First-principles data

YBO3 (yttrium orthoborate) (Pnma) by r2SCAN+SOC → spin splitting of the valence band 0.00 meV, spin-splitting coefficient αVB 0.00 eV Å, conduction-band spin splitting 0.00 meV, SOC-induced spin-splitting parameter α (conduction band) 0.00 eV Å
Ba(H2PO4)2 (Pccn) by r2SCAN+SOC → spin splitting of the valence band 0.00 meV, spin-splitting coefficient αVB 0.00 eV Å, conduction-band spin splitting 0.00 meV, SOC-induced spin-splitting parameter α (conduction band) 0.00 eV Å
C12H16Cd5Cl2N28O2 (P-1) by r2SCAN+SOC → spin splitting of the valence band 0.00 meV, spin-splitting coefficient αVB 0.00 eV Å, conduction-band spin splitting 0.00 meV, SOC-induced spin-splitting parameter α (conduction band) 0.00 eV Å
Na2CdGeSe4 (C2) by r2SCAN+SOC → spin splitting of the valence band 32 meV, spin-splitting coefficient αVB 0.32 eV Å, conduction-band spin splitting 0.00 meV, SOC-induced spin-splitting parameter α (conduction band) 0.09 eV Å
C14H12F12I2N2 (P-1) by r2SCAN+SOC → spin splitting of the valence band 0.00 meV, spin-splitting coefficient αVB 0.00 eV Å, conduction-band spin splitting 0.00 meV, SOC-induced spin-splitting parameter α (conduction band) 0.00 eV Å
HfNF (Pmmn) by r2SCAN+SOC → spin splitting of the valence band 0.00 meV, spin-splitting coefficient αVB 0.00 eV Å, conduction-band spin splitting 0.00 meV, SOC-induced spin-splitting parameter α (conduction band) 0.00 eV Å
Cs2LiYAt6 (Fm-3m) by r2SCAN+SOC → spin splitting of the valence band 0.00 meV, spin-splitting coefficient αVB 0.00 eV Å, conduction-band spin splitting 0.00 meV, SOC-induced spin-splitting parameter α (conduction band) 0.00 eV Å
Ca2LaNbO6 (P21/c) by r2SCAN+SOC → spin splitting of the valence band 0.00 meV, spin-splitting coefficient αVB 0.00 eV Å, conduction-band spin splitting 0.00 meV, SOC-induced spin-splitting parameter α (conduction band) 0.00 eV Å
NaLaIn2Br6 (R3) by r2SCAN+SOC → spin splitting of the valence band 6 meV, conduction-band spin splitting 22 meV
ScNbO4 (Cmmm) by r2SCAN+SOC → spin splitting of the valence band 0.00 meV, spin-splitting coefficient αVB 0.00 eV Å, conduction-band spin splitting 0.00 meV, SOC-induced spin-splitting parameter α (conduction band) 0.00 eV Å
C2H3AgN6O2 (P21/c) by r2SCAN+SOC → spin splitting of the valence band 0.00 meV, spin-splitting coefficient αVB 0.00 eV Å, conduction-band spin splitting 0.00 meV, SOC-induced spin-splitting parameter α (conduction band) 0.00 eV Å
CsBaVS4 (P21/m) by r2SCAN+SOC → spin splitting of the valence band 0.00 meV, spin-splitting coefficient αVB 0.00 eV Å, conduction-band spin splitting 0.00 meV, SOC-induced spin-splitting parameter α (conduction band) 0.00 eV Å
AcCdIO6 (P312) by r2SCAN+SOC → spin splitting of the valence band 54 meV, conduction-band spin splitting 0.00 meV
C3H9AlCl3P (P21/m) by r2SCAN+SOC → spin splitting of the valence band 0.00 meV, spin-splitting coefficient αVB 0.00 eV Å, conduction-band spin splitting 0.00 meV, SOC-induced spin-splitting parameter α (conduction band) 0.00 eV Å
Na3SnSi3O9F (C2/m) by r2SCAN+SOC → spin splitting of the valence band 0.00 meV, spin-splitting coefficient αVB 0.00 eV Å, conduction-band spin splitting 0.00 meV, SOC-induced spin-splitting parameter α (conduction band) 0.00 eV Å
C15H12N2O4S (P-1) by r2SCAN+SOC → spin splitting of the valence band 0.00 meV, spin-splitting coefficient αVB 0.00 eV Å, conduction-band spin splitting 0.00 meV, SOC-induced spin-splitting parameter α (conduction band) 0.00 eV Å
Rb4Ca3H10 (I4/mmm) by r2SCAN+SOC → spin splitting of the valence band 0.00 meV, spin-splitting coefficient αVB 0.00 eV Å, conduction-band spin splitting 0.00 meV, SOC-induced spin-splitting parameter α (conduction band) 0.00 eV Å
Sr2AlSbTe5 (Cmc21) by r2SCAN+SOC → spin splitting of the valence band 39 meV, conduction-band spin splitting 17 meV
SbH3C2O4F6 (Cc) by r2SCAN+SOC → spin splitting of the valence band 0.00 meV, conduction-band spin splitting 0.00 meV
NaPbSI (R3m) by r2SCAN+SOC → spin splitting of the valence band 22 meV, conduction-band spin splitting 250 meV, SOC-induced spin-splitting parameter α (conduction band) 1.6 eV Å
Zn2Te3O7(TeO3) (Pnma) by r2SCAN+SOC → spin splitting of the valence band 0.00 meV, spin-splitting coefficient αVB 0.00 eV Å, conduction-band spin splitting 0.00 meV, SOC-induced spin-splitting parameter α (conduction band) 0.00 eV Å
SrGa4Se7 (Pmn21) by r2SCAN+SOC → spin splitting of the valence band 0.00 meV, spin-splitting coefficient αVB 0.07 eV Å, conduction-band spin splitting 0.00 meV, SOC-induced spin-splitting parameter α (conduction band) 0.05 eV Å
Cs4HBr2F (P2/m) by r2SCAN+SOC → spin splitting of the valence band 0.00 meV, spin-splitting coefficient αVB 0.00 eV Å, conduction-band spin splitting 0.00 meV, SOC-induced spin-splitting parameter α (conduction band) 0.00 eV Å
RbSeH·H2O (Cmc21) by r2SCAN+SOC → spin splitting of the valence band 0.00 meV, spin-splitting coefficient αVB 0.05 eV Å, conduction-band spin splitting 0.00 meV, SOC-induced spin-splitting parameter α (conduction band) 0.05 eV Å